First-principles data

Crystal & Space group & System & Functional & Remark & Surface energy σ [J/m²] \\
\hline
ordered Hf0.5Zr0.5O2 & I41/a & (110) facet, 7.1 Å film & WC & doubtful: it includes the strain energy of another functional's geometry & 1.2 \\
Ni2CuSn & Ama2 & (100) facet, 8.5 Å film & PBE & doubtful: it includes the strain energy of another functional's geometry & 1.0 \\
NbMo2 & P-3m1 & (10-10) facet, 5.3 Å film & PBE & doubtful: it includes the strain energy of another functional's geometry & 2.5 \\
antifluorite K2PtCl6 & Fm-3m & (110) surface, 6.9 Å film & PBEsol & - & 0.1 \\
NaSbTe2 & R-3m & (11-20) surface, 4.4 Å film & PBEsol & - & 0.2 \\
Fe3CoB2 & Fmm2 & (110) facet, 3.5 Å film & PET-OMat-S (machine-learned potential) & - & 2.6 \\
hexagonal close-packed elemental ruthenium & - & (10-10) facet, 18.6 Å film & r2SCAN & doubtful: it includes the strain energy of another functional's geometry & 3.2 \\
RuRhCoAl3 & Amm2 & (010) surface, 4.1 Å film & PBEsol & - & 2.6 \\
aluminum orthotantalate & Pbcn & (010) facet, 5.6 Å film & PBEsol & - & 0.9 \\
TiHfCN & R3m & (11-20) facet, 6.3 Å film & PBE & doubtful: it includes the strain energy of another functional's geometry & 3.2 \\
ordered Hf0.5Ti0.5Si2 & Amm2 & (010) facet, 7.2 Å film & r2SCAN & - & 2.1 \\
monoclinic lanthanum orthotantalate & P21/c & (001) facet, 11.5 Å film & PBEsol & - & 1.0 \\
Fe2PtPd & Pmmm & (110) surface, 8.7 Å film & PBEsol & - & 2.1 \\
cubic GeTe & Fm-3m & (100) surface, 17.9 Å film & WC & doubtful: it includes the strain energy of another functional's geometry & 0.2 \\
NiCu & P4/nmm & (110) facet, 5.3 Å film & MACE-MPA-0 (machine-learned potential) & - & 1.9 \\
eta carbide (Fe2C) & - & (001) facet, 7.0 Å film & PBEsol & - & 3.0 \\